formula & space group & theory & volume [Å³ per atom] \\
\hline
GaMg3Ca2 & R-3m & PET-OMat-S (machine-learned potential) & 26.0 \\
Pd2Ba2TeSe & C2/m & PBE0 & 27.4 \\
MgTi & P4/nmm & GAM & 19.3 \\
Cu4AlTa & F-43m & MACE-MPA-0 (machine-learned potential) & 13.0 \\